Calculated properties

[DFT (PBEsol)] UI2O8 in P21/c, S substituting for O (site 2 of 4), 1 in 32: ΔE_sub = 3.47 eV
[r2SCAN meta-GGA] CaY2ZrP4 in P2/m, Nb substituting for Zr, 1 in 4: ΔE_sub = 1.87 eV
[BEEF-vdW] YbHg in Pm-3m, Ti substituting for Yb, 1 in 16 (remark: doubtful: it includes the strain energy of another functional's geometry): ΔE_sub = 2.03 eV
[DFT (PBEsol)] chalcopyrite CdGeP2 in I-42d, B substituting for Ge, 1 in 8: ΔE_sub = 0.88 eV
[DFT (PBEsol)] Fe6GaSi in P4/mmm, Al incorporated on the Ga sublattice, substituted fraction x = 1/4: ΔE_sub = -0.35 eV
[r²SCAN+rVV10] D019 WIr3, Ni incorporated on the Ir sublattice, substituted fraction x = 1/18: ΔE_sub = 0.59 eV
[SG4] Ba2Ag4Zn3Ga in C222, Pt substituting for Ag (site 1 of 3), 1 in 12 (remark: doubtful: it includes the strain energy of another functional's geometry): ΔE_sub = -0.87 eV
[optB86b-vdW] CdHg5Te6 in P1, Au incorporated on the Hg sublattice (site 3 of 5), substituted fraction x = 1/10 (remark: doubtful: it includes the strain energy of another functional's geometry): ΔE_sub = 0.55 eV
[rev-vdW-DF2] Ti2RuAu in P4/mmm, Zr incorporated on the Ti sublattice, substituted fraction x = 1/16 (remark: doubtful: it includes the strain energy of another functional's geometry): ΔE_sub = 0.08 eV
[r2SCAN meta-GGA] ordered Y2Si0.5Ge0.5Te in P2/m, Bi incorporated on the Te sublattice (site 1 of 2), substituted fraction x = 1/8: ΔE_sub = 1.86 eV
[r²SCAN+D3(BJ)] KMgTlSiTe4 in I222, Ag incorporated on the Mg sublattice, substituted fraction x = 1/4: ΔE_sub = 2.56 eV
[HSE06 hybrid DFT] rhombohedral CdSnO3, Si incorporated on the O sublattice, substituted fraction x = 1/24: ΔE_sub = 5.54 eV